| Formula | Symmetry | Case | Theory | Result |
|---|---|---|---|---|
| HgGeTe | P3m1, trigonal | neutral Hg vacancy, 27-atom supercell | DFT-PBEsol | density of states within about 0.4 eV of the Fermi level 0.250 states/eV per atom |
| L12 CrPt3 | Pm-3m, cubic | substitutional Ge impurity at the Pt site, 16.7% Ge doping | DFT-r2SCAN | density of states within about 0.4 eV of the Fermi level 0.720 states/eV per atom; spin polarisation near the Fermi level 47.31 %; net spin moment of the cell 7.278 μB; largest spin moment on one atom 3.422 μB |
| ordered MgHf0.5Zr0.5Rh2 | P4/mmm, tetragonal | neutral Mg vacancy (site 1 of 2), 32-atom supercell | r2SCAN+SOC | density of states within about 0.4 eV of the Fermi level 0.278 states/eV per atom |
| V4Ru4Ni5 | I4/m | - | DFT-HSE06 | density of states within about 0.4 eV of the Fermi level 0.584 states/eV per atom |
| HfTa3C4 | I4/mmm, tetragonal | substitutional Nb impurity at the Ta site (site 1 of 2), 1/12 substitution | DFT (LDA) | density of states within about 0.4 eV of the Fermi level 0.295 states/eV per atom |
| Ru6Al5P | Immm, orthorhombic | neutral Al on the Ru site (next to 6 Al, 2 P and 6 Ru), 24-atom supercell | optB88-vdW | density of states within about 0.4 eV of the Fermi level 0.282 states/eV per atom |
| D019 WCo3 | P63/mmc | Ir substituting for W, 1 in 6 | DFT (LDA) | density of states within about 0.4 eV of the Fermi level 1.092 states/eV per atom; spin polarisation near the Fermi level -0.08 %; net spin moment of the cell 5.258 μB; largest spin moment on one atom 0.358 μB |
| Ca2IrZn6 | P-3m1 | - | DFT-HSE06 | density of states within about 0.4 eV of the Fermi level 0.306 states/eV per atom |
| Ag5Al2 | P-1, triclinic | substitutional Ga impurity at the Al site, 1/8 substitution | DFT-r2SCAN | density of states within about 0.4 eV of the Fermi level 0.265 states/eV per atom |
| hexagonal HfB2 | - | - | DFT-r2SCAN | density of states within about 0.4 eV of the Fermi level 0.088 states/eV per atom |
| Pd7Ge | Fm-3m, cubic | - | DFT-r2SCAN | density of states within about 0.4 eV of the Fermi level 1.090 states/eV per atom |
| W3Mo3Ni2 | P4mm | neutral Ni vacancy (next to 8 Mo and 4 W), 32-atom cell | r2SCAN+rVV10 | density of states within about 0.4 eV of the Fermi level 0.840 states/eV per atom |
| La2FeCoSn2N2 | P-4m2 | - | DFT-PBEsol | density of states within about 0.4 eV of the Fermi level 0.632 states/eV per atom; spin polarisation near the Fermi level -40.77 %; largest spin moment on one atom 2.157 μB; energy of mixing from LaCoSnN and LaFeSnN in the P4/nmm structure 11.09 meV/atom |
| Y2InSn2 | P4/mbm, tetragonal | neutral In vacancy, 30-atom supercell | DFT-r2SCAN | density of states within about 0.4 eV of the Fermi level 0.425 states/eV per atom |
| La2YAg | C2/m, monoclinic | - | DFT-HSE06 | density of states within about 0.4 eV of the Fermi level 0.939 states/eV per atom |
| Ti5Sn3 | P63/mcm | Sc substituting for Ti (15-fold site), 1 in 20 | DFT-PBEsol | density of states within about 0.4 eV of the Fermi level 0.901 states/eV per atom |
| TiMo2Si2C5 | R3m, rhombohedral | substitutional In impurity at the Ti site, 1/4 substitution | DFT-HSE06 | density of states within about 0.4 eV of the Fermi level 0.279 states/eV per atom |
| Nb4VSi3 | C2/c, monoclinic | neutral vanadium vacancy, 32-atom supercell | DFT-PBEsol | density of states within about 0.4 eV of the Fermi level 0.635 states/eV per atom |
| cubic perovskite BaMoO3 | Pm-3m | - | optB88-vdW | density of states within about 0.4 eV of the Fermi level 0.432 states/eV per atom |
| TiWCo3Al3 | P-4m2, tetragonal | - | rVV10 | density of states within about 0.4 eV of the Fermi level 1.120 states/eV per atom; spin polarisation near the Fermi level 1.62 %; largest spin moment on one atom 0.485 μB |
| CoNiCu2 | P-6m2 | Fe substituting for Ni, 1 in 9 | DFT-PBEsol | density of states within about 0.4 eV of the Fermi level 0.977 states/eV per atom; spin polarisation near the Fermi level -50.10 %; largest spin moment on one atom 2.741 μB |
| rock-salt TaC | Fm-3m, cubic | substitutional Ca impurity at the Ta site, 1/27 substitution | DFT-HSE06 | density of states within about 0.4 eV of the Fermi level 0.233 states/eV per atom |
| CaZnIn | P31m | Ag substituting for Zn, 1 in 9 | BEEF-vdW | density of states within about 0.4 eV of the Fermi level 0.604 states/eV per atom |
| C15 NbCr2 | - | substitutional Ag impurity at the Nb site, 1/8 substitution | DFT-r2SCAN | density of states within about 0.4 eV of the Fermi level 0.848 states/eV per atom |